crystal & case & method & remark & result \\
\hline
slab of Si(110) whose top-layer atoms are each capped with one H & etch step (*Si)(*SiH)SiCl2 + Cl2(g) → (*SiH)SiCl3 + *SiCl (Cl2 breaking the Si-Si back bond; once the site has reacted with 1 HCl), cell area 1.25 nm² & transition-state theory on rev-vdW-DF2//r2SCAN+rVV10 & r2SCAN+rVV10 missed its lab check on barriers; a lower path may exist & log10 reaction rate (s⁻¹ per free site, from gas, 1 Torr, 25 °C) -13.8; log10 reaction rate (s⁻¹ per free site, from gas, 1 Torr, 250 °C) -6.8; log10 reaction rate (s⁻¹ per free site, from gas, 1 Torr, 600 °C) -2.9; log10 of the rate constant in s⁻¹ for passage from the adsorbed state through the TS at 25 °C -7.9; log10 of the rate constant in s⁻¹ for passage from the adsorbed state through the TS at 250 °C 0.6; log10 of the rate constant in s⁻¹ for passage from the adsorbed state through the TS at 600 °C 5.1 \\
(101) surface of α-cristobalite SiO$_{2}$ with a single-silanol density of 4.9 nm⁻² & etch step (*O)3SiH + HF(g) → (*O)2SiHF + *OH (HF breaking the Si-O back bond), cell area 1.63 nm² & transition-state theory on RPBE//r2SCAN+rVV10 & r2SCAN+rVV10 missed its lab check on barriers & log10 reaction rate (s⁻¹ per free site, from gas, 1 Torr, 250 °C) -8.0; log10 reaction rate (s⁻¹ per free site, from gas, 1 Torr, 600 °C) -3.8; log10 of the rate constant in s⁻¹ for passage from the adsorbed state through the TS at 25 °C -11.9; log10 of the rate constant in s⁻¹ for passage from the adsorbed state through the TS at 250 °C -1.5; log10 of the rate constant in s⁻¹ for passage from the adsorbed state through the TS at 600 °C 4.0 \\